{"formula": "BO5SbZn", "sg": "C2/c, monoclinic", "xc": "r²SCAN", "mean Bader basin volume V_Bader of Zn [Å3]": 10.2, "mean Bader basin volume V_Bader of Sb [Å3]": 8.6, "mean Bader basin volume V_Bader of B [Å3]": 1.2, "mean Bader basin volume V_Bader of O [Å3]": 12.4}
{"formula": "CoGeNa2O4", "sg": "Pmn21, orthorhombic", "xc": "r2SCAN+U", "mean Bader basin volume V_Bader of Na [Å3]": 8.8, "mean Bader basin volume V_Bader of Co [Å3]": 12.2, "mean Bader basin volume V_Bader of Ge [Å3]": 8.2, "mean Bader basin volume V_Bader of O [Å3]": 17.1}
{"formula": "AsFeGeO", "sg": "Pmc21, orthorhombic", "xc": "r²SCAN", "mean Bader basin volume V_Bader of Fe [Å3]": 12.6, "mean Bader basin volume V_Bader of Ge [Å3]": 19.7, "mean Bader basin volume V_Bader of As [Å3]": 25.3, "mean Bader basin volume V_Bader of O [Å3]": 13.9}
{"formula": "thallium silver hafnium telluride TlAg3HfTe4", "sg": "P-43m, cubic", "xc": "r2SCAN+rVV10", "mean Bader basin volume V_Bader of Tl [Å3]": 36.3, "mean Bader basin volume V_Bader of Ag [Å3]": 26.8, "mean Bader basin volume V_Bader of Hf [Å3]": 16.7, "mean Bader basin volume V_Bader of Te [Å3]": 43.8}
{"formula": "HfRhIrAl intermetallic", "sg": "I-4m2, tetragonal", "xc": "r²SCAN", "mean Bader basin volume V_Bader of Hf [Å3]": 11.7, "mean Bader basin volume V_Bader of Rh [Å3]": 19.4, "mean Bader basin volume V_Bader of Ir [Å3]": 24.0, "mean Bader basin volume V_Bader of Al [Å3]": 6.6}
{"formula": "SmP3O9", "sg": "C2221", "xc": "r²SCAN", "mean Bader basin volume V_Bader of Sm [Å3]": 15.0, "mean Bader basin volume V_Bader of P [Å3]": 2.8, "mean Bader basin volume V_Bader of O [Å3]": 16.1}
{"formula": "Hf3ZnAl3 intermetallic", "sg": "C2/m, monoclinic", "xc": "r²SCAN", "mean Bader basin volume V_Bader of Hf [Å3]": 17.4, "mean Bader basin volume V_Bader of Zn [Å3]": 20.8, "mean Bader basin volume V_Bader of Al [Å3]": 17.8}
{"formula": "MnCoRhAl", "sg": "F-43m", "xc": "r²SCAN", "mean Bader basin volume V_Bader of Mn [Å3]": 10.4, "mean Bader basin volume V_Bader of Co [Å3]": 14.2, "mean Bader basin volume V_Bader of Rh [Å3]": 21.0, "mean Bader basin volume V_Bader of Al [Å3]": 6.0}
{"formula": "hafnium zirconium niobium nitride HfZr2NbN", "sg": "P4/mmm, tetragonal", "xc": "r²SCAN", "mean Bader basin volume V_Bader of Hf [Å3]": 17.6, "mean Bader basin volume V_Bader of Zr [Å3]": 16.4, "mean Bader basin volume V_Bader of Nb [Å3]": 27.8, "mean Bader basin volume V_Bader of N [Å3]": 11.9}
{"formula": "Zr6NbZn5 intermetallic", "sg": "Immm, orthorhombic", "xc": "r²SCAN", "mean Bader basin volume V_Bader of Zr [Å3]": 16.9, "mean Bader basin volume V_Bader of Nb [Å3]": 22.9, "mean Bader basin volume V_Bader of Zn [Å3]": 20.2}
{"formula": "c-Na3PSe4", "xc": "r²SCAN", "mean Bader basin volume V_Bader of Na [Å3]": 10.3, "mean Bader basin volume V_Bader of P [Å3]": 14.8, "mean Bader basin volume V_Bader of Se [Å3]": 37.3}
{"formula": "Zr3PdPt2ZnAl2", "sg": "Amm2", "xc": "r²SCAN", "mean Bader basin volume V_Bader of Zr [Å3]": 13.8, "mean Bader basin volume V_Bader of Pd [Å3]": 26.4, "mean Bader basin volume V_Bader of Pt [Å3]": 28.0, "mean Bader basin volume V_Bader of Zn [Å3]": 15.3, "mean Bader basin volume V_Bader of Al [Å3]": 9.4}
{"formula": "Mn3Pd12In", "sg": "P4/mmm", "xc": "r²SCAN", "mean Bader basin volume V_Bader of Mn [Å3]": 10.9, "mean Bader basin volume V_Bader of Pd [Å3]": 16.3, "mean Bader basin volume V_Bader of In [Å3]": 14.5}
{"formula": "C28H22Cl2N4O8Re2", "sg": "P-1", "xc": "r2SCAN+rVV10", "mean Bader basin volume V_Bader of N [Å3]": 12.1, "mean Bader basin volume V_Bader of H [Å3]": 6.4, "mean Bader basin volume V_Bader of Re [Å3]": 13.9, "mean Bader basin volume V_Bader of C [Å3]": 10.0, "mean Bader basin volume V_Bader of O [Å3]": 18.4, "mean Bader basin volume V_Bader of Cl [Å3]": 33.4}
{"formula": "CuS3SbSr", "sg": "P21/m, monoclinic", "xc": "r²SCAN", "mean Bader basin volume V_Bader of Sr [Å3]": 18.9, "mean Bader basin volume V_Bader of Cu [Å3]": 12.7, "mean Bader basin volume V_Bader of Sb [Å3]": 19.6, "mean Bader basin volume V_Bader of S [Å3]": 28.4}
{"formula": "ZrNiAl2", "sg": "Pnma", "xc": "r²SCAN", "mean Bader basin volume V_Bader of Zr [Å3]": 15.5, "mean Bader basin volume V_Bader of Ni [Å3]": 24.5, "mean Bader basin volume V_Bader of Al [Å3]": 11.4}
{"formula": "silver aluminum sulfide Ag9AlS6", "sg": "P1, triclinic", "xc": "r²SCAN", "mean Bader basin volume V_Bader of Ag [Å3]": 18.8, "mean Bader basin volume V_Bader of Al [Å3]": 5.1, "mean Bader basin volume V_Bader of S [Å3]": 23.4}
{"formula": "α-Ga4GeO8", "xc": "r²SCAN", "mean Bader basin volume V_Bader of Ga [Å3]": 7.8, "mean Bader basin volume V_Bader of Ge [Å3]": 6.3, "mean Bader basin volume V_Bader of O [Å3]": 12.9}
{"formula": "Sc2Pt5Al intermetallic", "sg": "Pbam, orthorhombic", "xc": "r²SCAN", "mean Bader basin volume V_Bader of Sc [Å3]": 9.1, "mean Bader basin volume V_Bader of Pt [Å3]": 20.5, "mean Bader basin volume V_Bader of Al [Å3]": 5.5}
{"formula": "Sr2Au3Ga4Bi", "sg": "P-4m2", "xc": "r²SCAN", "mean Bader basin volume V_Bader of Sr [Å3]": 19.7, "mean Bader basin volume V_Bader of Au [Å3]": 28.5, "mean Bader basin volume V_Bader of Ga [Å3]": 18.6, "mean Bader basin volume V_Bader of Bi [Å3]": 29.0}
{"formula": "Cs2Ge4O9", "sg": "P63/m, hexagonal", "xc": "r²SCAN", "mean Bader basin volume V_Bader of Cs [Å3]": 31.3, "mean Bader basin volume V_Bader of Ge [Å3]": 7.4, "mean Bader basin volume V_Bader of O [Å3]": 14.7}
{"formula": "Ba11Ta6S26", "sg": "P1", "xc": "r2SCAN+rVV10", "mean Bader basin volume V_Bader of Ba [Å3]": 26.8, "mean Bader basin volume V_Bader of Ta [Å3]": 11.8, "mean Bader basin volume V_Bader of S [Å3]": 29.0}
{"formula": "CsO6Te2", "sg": "R-3m, rhombohedral", "xc": "r²SCAN", "mean Bader basin volume V_Bader of Cs [Å3]": 35.6, "mean Bader basin volume V_Bader of Te [Å3]": 9.6, "mean Bader basin volume V_Bader of O [Å3]": 14.5}
{"formula": "Sc2Mg3Ag4 intermetallic", "sg": "P-3m1, trigonal", "xc": "r²SCAN", "mean Bader basin volume V_Bader of Sc [Å3]": 12.6, "mean Bader basin volume V_Bader of Mg [Å3]": 7.6, "mean Bader basin volume V_Bader of Ag [Å3]": 31.5}